{"formula": "cubic Sr2Si", "sg": "Fm-3m", "case": "+1.6% biaxial strain in the (001) plane", "xc": "PBEsol", "energy difference ΔE with respect to the unstrained lattice [meV/atom]": 3.607, "direction-averaged in-plane stress σip (positive for tension) [GPa]": 1.172}
{"formula": "CsRbK₂S₂", "sg": "P4mm", "xc": "PBEsol", "enthalpy of formation [eV/atom]": -1.05}
{"formula": "Ag", "sg": "Fm-3m", "case": "+1% uniaxial strain along [110]", "xc": "TASK", "mean density of states in a window of roughly ±0.2 eV centred on EF [states/eV per atom]": 0.242, "mean Fermi velocity ⟨vF⟩ [10⁵ m/s]": 15.72, "intraband plasma frequency ωp (isotropic average) [eV]": 9.659, "orientationally averaged ρλ figure of merit [10⁻¹⁶ Ω m²]": 8.511, "experimental value": "unstrained Ag (Fm-3m): plasma energy = 9.1 eV (Drude model parameter)"}
{"formula": "CaZrBi2", "sg": "R-3m", "case": "-1.2% uniaxial strain along [1-100]", "xc": "HSE06", "calculated VBM–CBM gap [eV]": 0.00}
{"formula": "Zn₂SSe", "sg": "P4̄m2", "case": "+2.4% biaxial (001) strain at constant perpendicular cell length", "xc": "LDA", "energy difference ΔE with respect to the unstrained lattice [meV/atom]": 11.66, "direction-averaged in-plane stress σip (positive for tension) [GPa]": 3.753}
{"formula": "Mg₂SnZnO₄", "sg": "Pmm2", "xc": "PBEsol", "calculated VBM–CBM gap [eV]": 0.88}
{"formula": "Ni₂CuIn", "sg": "P4/mmm", "xc": "r2SCAN", "mass density [g/cc]": 9.513, "average nearest-neighbor distance ⟨dNN⟩ [Å]": 2.603, "lattice constant a [Å]": 3.821, "length of lattice vector c [Å]": 3.536, "min. NN distance for Ni [Å]": 2.603}
{"formula": "NaTlTe2", "sg": "P-4m2", "case": "on the lattice of NaInTe2", "xc": "r2SCAN", "calculated Eg^dir [eV]": 0.368}
{"formula": "Hg₄STe₃", "sg": "R3m", "xc": "r2SCAN", "mass density [g/cc]": 7.642, "average nearest-neighbor distance ⟨dNN⟩ [Å]": 2.739, "lattice constant a [Å]": 4.540, "length of lattice vector c [Å]": 44.45, "average nearest-neighbor distance at the 4-coordinate Hg site [Å]": 2.783}
{"formula": "Pb₆HgSTe₆", "sg": "R3m", "xc": "MACE-MPA-0 (machine-learned potential)", "mean atomic volume [Å³ per atom]": 33.3}
{"formula": "Sc₃As₂S", "sg": "Immm", "xc": "rSCAN", "remark": "doubtful: it includes the strain energy of another functional's geometry", "enthalpy of formation [eV/atom]": -1.83}
{"formula": "Cs₄Br₂IClF₄", "sg": "Amm2", "xc": "HSE06", "enthalpy of formation [eV/atom]": -1.88}
{"formula": "Li₂BaCaSb₂", "sg": "P3̄m1", "xc": "optB88-vdW", "mean atomic volume [Å³ per atom]": 27.9}
{"formula": "CsPH2", "sg": "Imm2", "xc": "r2SCAN", "lowest optical-branch frequency at the BZ center (negative for an imaginary mode) [1/cm]": 80.33}
{"formula": "CdAlBiS", "sg": "R3m", "xc": "B1WC", "remark": "doubtful: the run may have ended in a false, metastable or unconverged electronic or spin state", "calculated VBM–CBM gap [eV]": 0.00}
{"formula": "K₂Li₂SnTe₄", "sg": "Fmm2", "case": "ε_biax = +2.4% in the (001) plane", "xc": "r2SCAN", "mean atomic volume [Å³ per atom]": 33.6}
{"formula": "SrIrF6", "sg": "R-3", "xc": "HSE06", "total magnetic moment per atom [Bohr magnetons per atom]": 0.12}
{"formula": "AgCu2", "sg": "I4/mmm", "xc": "r2SCAN+rVV10", "mean atomic volume [Å³ per atom]": 13.3}
{"formula": "MgAl₂SnO₆", "sg": "R3", "case": "+1.5% biaxial (0001) strain at constant perpendicular cell length", "xc": "PBEsol", "lowest optical-branch frequency at the BZ center (negative for an imaginary mode) [1/cm]": 208.4, "average electronic part of the relative permittivity": 3.777, "orientationally averaged refractive index in the long-wavelength limit": 1.944, "double refraction (ne − no)": -0.051}
{"formula": "Ru₅Ge", "sg": "P2/m", "case": "uniaxial strain ε = +1% along [010]", "xc": "HSE06", "mean atomic volume [Å³ per atom]": 13.6}
{"formula": "BaCdS₂O₈", "sg": "R3̄", "xc": "r2SCAN+D4", "remark": "doubtful", "orientationally averaged effective hole mass (harmonic average) [mₑ]": 3.514}
{"formula": "Ga3AlN2P2", "sg": "Cm", "xc": "r2SCAN", "lowest optical-branch frequency at the BZ center (negative for an imaginary mode) [1/cm]": 87.92}
{"formula": "Fe7Al2", "sg": "P-3m1", "case": "at 6 GPa", "xc": "r2SCAN", "lattice constant a [Å]": 4.047, "length of lattice vector c [Å]": 7.374, "mass density [g/cc]": 7.063, "average nearest-neighbor distance ⟨dNN⟩ [Å]": 2.418, "shortest Fe–X distance (X in the first shell) [Å]": 2.368, "d_max from Fe to its first coordination shell [Å]": 2.882}
{"formula": "Gd₃ScO", "sg": "Pm3̄m", "case": "at 6 GPa", "xc": "HSE06", "remark": "not the ground state", "mean atomic volume [Å³ per atom]": 22.5}
{"formula": "Hf₂ZrTaSe₂Te₆", "sg": "P1", "xc": "HSE06+D3(BJ)", "mean density of states in a window of roughly ±0.4 eV centred on EF [states/eV per atom]": 0.304, "mixing energy relative to HfZrSeTe₃ and HfTaSeTe₃ in the Cm structure [meV/atom]": 4.980}
{"formula": "CsBaBr3", "sg": "I4/mcm", "xc": "PBEsol", "remark": "without LO-TO splitting", "highest Γ-point phonon frequency [1/cm]": 145}
{"formula": "CuAlS₂", "sg": "P6₃/mmc", "case": "uniaxial strain ε = -1.2% along [112̄0]", "xc": "r2SCAN", "lowest optical-branch frequency at the BZ center (negative for an imaginary mode) [1/cm]": 25.91, "average electronic part of the relative permittivity": 6.308, "orientationally averaged refractive index in the long-wavelength limit": 2.512, "experimental value": "unstrained CuAlS2 (chalcopyrite, I-42d): refractive index = 2.4"}
{"formula": "CsYS₂O₈", "sg": "P3̄m1", "case": "with the lattice vectors of CsScS₂O₈", "xc": "r2SCAN", "lowest optical-branch frequency at the BZ center (negative for an imaginary mode) [1/cm]": -115.7, "average electronic part of the relative permittivity": 2.406, "orientationally averaged refractive index in the long-wavelength limit": 1.551, "double refraction (ne − no)": 0.004}
{"formula": "CsRbAu₂I₂F₄", "sg": "Cm", "xc": "PBEsol", "mean atomic volume [Å³ per atom]": 29.8}
{"formula": "Ca₃GeO₅", "sg": "P4̄3m", "xc": "HSE06", "calculated VBM–CBM gap [eV]": 4.06}
{"formula": "LaPdSiN", "sg": "P4/nmm", "xc": "PBEsol", "mean atomic volume [Å³ per atom]": 16.3}
{"formula": "NaYOsH₆", "sg": "F4̄3m", "xc": "LDA", "remark": "doubtful", "orientationally averaged effective hole mass (harmonic average) [mₑ]": 6.822}